Calculations on an AB-type thermal ALD process for NiAl on Al-terminated NiAl(100) (A = Ni(tmeda)Cl2, B = Al(CH3)3) (doses: 10 Pa for 2 s then 100 Pa for 10 s, with 5 s purges, tmeda: tetramethylethylenediamine) with a mean-field microkinetic model on RPBE//rev-vdW-DF2 (worse than guessing on published processes) (remark: this model missed its lab check; growth from the precursor alone may be false; the precursor already loosens a ligand as it lands; the model has no sink for the precursor's carbon, so any that stays limits growth; the precursor may be bound too weakly, as this method favours another spin; saturation is unsure, as dense layers rebuild the surface; the cycles deposit an excess of the co-reactant's metal, with solid C favoured; the co-reactant alone keeps depositing its own metal) yield a net GPC (Al, 400 °C) of 12 atoms/nm² and a net GPC (Ni, 400 °C) of 0.0066 atoms/nm².
With a mean-field microkinetic model on optB88-vdW//rev-vdW-DF2 (worse than guessing on published processes), we obtain for thermal ALD of CuAl on Al/Cu-terminated η2-CuAl(001) (axes b < c < a) from Cu(acac)2, then Al(C2H5)3 (doses: 10 Pa for 2 s then 100 Pa for 10 s, with 5 s purges, acac: acetylacetonate) (remark: this model missed its lab check; growth from the precursor alone may be false; the precursor already loosens a ligand as it lands; the model has no sink for the precursor's carbon, so any that stays limits growth; saturation is unsure, as dense layers rebuild the surface; no growth of CuAl, with solid Al2O3 favoured; that may be false, as this functional puts deposition too far uphill) a net GPC (Al, 100 °C) of 0.00 atoms/nm² and a net GPC (Cu, 100 °C) of 0.00 atoms/nm².
With a mean-field microkinetic model on r2SCAN+rVV10//rev-vdW-DF2 (worse than guessing on published processes), we obtain for thermal ALD of Ni2Al3 on Al-terminated Ni2Al3(10-11) from NiCl2, then Al(CH3)3, then H2 (doses: 10 Pa for 2 s then 100 Pa for 10 s then 100 Pa for 10 s, with 5 s purges) (remark: this model missed its lab check; growth may be false or begin too cold, as the functionals may put it too far downhill; growth from the precursor alone may be false; the cycles deposit an excess of the co-reactant's metal, off the film's composition, with solid C favoured; the amount may depend on the film's assumed reach; the co-reactant alone keeps depositing its own metal) a net GPC (Al, 400 °C) of 100 atoms/nm² and a net GPC (Ni, 400 °C) of 26 atoms/nm².
Calculations on thermal ALD of CuAl2 on Al/Cu-terminated θ-CuAl2(101) from Cu(P(CH3)3)(acac), then AlH(CH3)2 (doses: 10 Pa for 2 s then 100 Pa for 10 s, with 5 s purges, acac: acetylacetonate) with a mean-field microkinetic model on RPBE//rev-vdW-DF2 (worse than guessing on published processes) (remark: this model missed its lab check; growth from the precursor alone may be false; the precursor already loosens a ligand as it lands; the model has no sink for the precursor's carbon, so any that stays limits growth; saturation is unsure, as dense layers rebuild the surface; the cycles deposit an excess of the co-reactant's metal, with solid Al2O3 favoured; the co-reactant alone keeps depositing its own metal; not yet steady) yield a net GPC (Al, 200 °C) of 500 atoms/nm² and a net GPC (Cu, 200 °C) of 0.10 atoms/nm².